When AlPSeS2 in C2/m, monoclinic is calculated with r2SCAN+D3(BJ), the m_e* is 0.37 m_e.
We ran HSE06 hybrid DFT on Mo3NbCN in Imm2, orthorhombic and found that its theoretical bandgap is 0.00 eV.
We ran EAM (force field) on PtNi in R-3m, rhombohedral (+0.75% biaxial strain in the (10-10) plane) and found that its average volume per atom is 12.7 Å³ per atom.
When NiTaSi in F-43m, cubic is calculated with vdW-DF3-opt1, the near-Fermi-level density of states (DOS, window half-width ≈ 0.2 eV) is 0.760 states/eV per atom and the Fermi velocity averaged over the Fermi surface is 3.720 10⁵ m/s.